Simulation summary

formula & space group & theory & result \\
\hline
monoclinic Ca$_{2}$AgGa$_{2}$ & C2/m & r2SCAN & product of resistivity and electron mean free path along the least favourable axis 37.5 ×10⁻¹⁶ Ω m² \\
monoclinic Cs$_{2}$NaTiF$_{6}$ & C2/m & r2SCAN+U & electron effective mass along the b axis 41 mₑ \\
orthorhombic CsTl$_{2}$SbO$_{4}$ & Pmn2$_{1}$ & r2SCAN+rVV10 & theoretical E$_{g}$^dir (with SOC) 1.99 eV \\
FeNi2Zn & P4/mmm & r2SCAN & shortest Fe–Ni bond length 2.48 Å; shortest Ni–Zn bond length 2.51 Å \\
orthorhombic SrLa$_{3}$Ir & Imma & r2SCAN & E$_{form}$ -0.36 eV/atom \\
monoclinic Ba$_{3}$InAl$_{2}$O$_{8}$ & C2/m & r2SCAN shifted to the HSE06 gap & refractive index along the b axis at 589 nm 1.84; principal index of refraction at λ = 589 nm with vibration direction 15° from c 1.93; RI at 589 nm (vibration direction 18° from a) 2.41 \\
orthorhombic Sc$_{2}$ZrOs$_{3}$Si$_{3}$ & Amm2 & r2SCAN & number of electrons in occupied 3d states per Sc atom 2.0; occupied Sc 3d band center relative to the Fermi level -2.63 eV; number of electrons in occupied 4d states per Zr atom 3.1; occupied Zr 4d band center relative to the Fermi level -3.06 eV; number of electrons in occupied 5d states per Os atom 7.1; occupied Os 5d band center relative to the Fermi level -3.02 eV \\
hexagonal Y$_{3}$AuIn$_{3}$Ge$_{2}$ & P$\bar{6}$2m & r2SCAN & 11 component of the elastic stiffness tensor in Voigt notation 104 GPa; 12 component of the elastic stiffness tensor in Voigt notation 70.8 GPa; 13 component of the elastic stiffness tensor in Voigt notation 55.0 GPa; 33 component of the elastic stiffness tensor in Voigt notation 138 GPa; 44 component of the elastic stiffness tensor in Voigt notation 36.6 GPa \\
orthorhombic ZrMn$_{5}$Al & Pnma & r2SCAN & nearest-neighbour Mn–Mn distance 2.42 Å; shortest Mn–Al bond length 2.60 Å; shortest Zr–Mn bond length 2.90 Å \\
orthorhombic LaPdSn$_{4}$ & Cmcm & r2SCAN & ratio of absorption cross-section to particle volume for a small sphere suspended in water at wavelengths of 400 to 700 nm 14 μm²/μm³; ratio of absorption cross-section to particle volume for a small sphere suspended in water at wavelengths of 700 to 1350 nm 3.8 μm²/μm³ \\
orthorhombic Pt$_{3}$AgZn$_{4}$ & Pmmm & r2SCAN & volume per atom 14.5 Å³/atom \\
tetragonal YSc$_{2}$PdO & P4/mmm & r2SCAN & Y atomic magnetic moment μ(Y) 0.05 μ_B; Sc atomic magnetic moment μ(Sc) 0.10 μ_B \\